Within r²SCAN+rVV10, tellurium-doped ZrO$_2$, monoclinic P21/c polymorph, 12.5% cation-site doping (no applied stress, one SQS realization with cell contents Zr$_{28}$Te$_4$O$_{64}$) is found to have an effective coordination number of Te of 4.2, a mean bond length of Te of 2.036 Å, an effective coordination number of Zr of 6.7, a mean bond length of Zr of 2.147 Å, an effective coordination number of O of 3.3 and a mean bond length of O of 2.139 Å.